crystal; symmetry; case; functional; remark; maximum host-atom displacement [Å]
BaCuO6I; P312; neutral Li interstitial, 54-atom cell; DFT (r2SCAN); -; 0.158
Ca2RuRh3Si4; P-4m2; neutral interstitial ruthenium, 30-atom host supercell; DFT (r2SCAN); -; 2.436
BaZnO2; Cmcm; neutral interstitial oxygen, 32-atom host supercell; DFT (r2SCAN); -; 0.711
Fr2NbF6; P-3m1; neutral Nb interstitial, 27-atom cell; DFT (PBEsol); -; 0.479
CaPdIn5; P4/mmm; neutral nitrogen interstitial, 28-atom host supercell; DFT (r2SCAN); -; 0.069
ScPd5S; P4/mmm; neutral interstitial scandium, 28-atom host supercell; DFT (r2SCAN); -; 0.114
Ga3AlNAs3; Pm; neutral gallium-site vacancy (site 3 of 3), 32-atom host supercell; DFT (r2SCAN); -; 0.408
Ba2NiAuAs2; P-6m2; neutral interstitial gold, 24-atom host supercell; DFT (r2SCAN); doubtful: a label or description may not fit the structure that was computed; 2.343